Simulation summary

formula	space group	case	functional	remark	result
CdHg$_3$Te$_4$	Pmn2$_1$	-0.75% biaxial strain in the (001) plane	r2SCAN	-	energy difference ΔE with respect to the unstrained lattice 0.999 meV/atom; average in-plane stress (tensile positive) -0.561 GPa
AuRhO2	R-3m	+3.6% shear strain between [1-100] and [0001]	BLYP	-	energy difference ΔE with respect to the unstrained lattice 1.531 meV/atom; stress in shear 0.984 GPa
CaGa$_4$O$_7$	C2/c	+1.5% shear strain between [100] and [010]	r2SCAN	-	energy difference ΔE with respect to the unstrained lattice 0.243 meV/atom; stress in shear 0.339 GPa
OsO$_2$F$_4$	P6$_1$	+1% biaxial strain in the (0001) plane	rVV10	-	energy difference ΔE with respect to the unstrained lattice 0.329 meV/atom; average in-plane stress (tensile positive) 0.385 GPa
MgZnO$_2$	P3m1	+3% uniaxial strain along [11-20]	rigid-ion Morse (force field)	-	energy difference ΔE with respect to the unstrained lattice 2.704 meV/atom; uniaxial stress (+ tensile, − compressive) 2.340 GPa
barium chromate	I4$_1$/a	-1.5% uniaxial strain along [100], other dimensions held	r2SCAN	-	energy difference ΔE with respect to the unstrained lattice 1.443 meV/atom; uniaxial stress (+ tensile, − compressive) -1.563 GPa
Lu$_3$AlO$_6$	Cmc2$_1$	+2.4% biaxial strain in the (100) plane	PET-OMAD-S (machine-learned potential)	-	energy difference ΔE with respect to the unstrained lattice 8.305 meV/atom; average in-plane stress (tensile positive) 4.457 GPa
In2Ga3P4As	Cm	+1% uniaxial strain along [100]	GFN1-xTB (tight binding)	-	energy difference ΔE with respect to the unstrained lattice 0.759 meV/atom; uniaxial stress (+ tensile, − compressive) 1.026 GPa
Ti$_4$CoCu	P4/mmm	+0.5% biaxial strain in the (110) plane	EAM (force field)	doubtful: it relaxed to a cell whose proportions differ from the given one's by over 8%	energy difference ΔE with respect to the unstrained lattice 0.506 meV/atom; average in-plane stress (tensile positive) 1.031 GPa
γ-titanium aluminide	P4/mmm	+2.25% uniaxial strain along [110], other dimensions held	EAM (force field)	-	energy difference ΔE with respect to the unstrained lattice 2.308 meV/atom; uniaxial stress (+ tensile, − compressive) 1.682 GPa
Zn2SiO4-V	Imma	+3% biaxial strain in the (001) plane	r2SCAN	-	energy difference ΔE with respect to the unstrained lattice 13.53 meV/atom; average in-plane stress (tensile positive) 6.836 GPa
CdSnZn$_2$Te$_4$	I-4	+1.5% biaxial strain in the (001) plane, other dimensions held	r2SCAN	-	energy difference ΔE with respect to the unstrained lattice 3.808 meV/atom; average in-plane stress (tensile positive) 1.249 GPa